DFT results

Q: What does PBE give for wurtzite SiGe (space group P63mc) (-1.2% uniaxial strain along [0001])?
A: The calculated E_gap is 0.26 eV.
In experiments on Si0.5Ge0.5 (alloy, amorphous), the optical gap is 1.43 eV (film, hydrogenated a-Si,Ge:H, about 50 at.% Ge, magnetron sputtered, Tauc plot).

Q: What does HSE06@PBE give for cubic GaN?
A: The calculated E_gap is 2.74 eV.
Measurements on it find a band gap of 3.23 eV (zincblende, 298 K).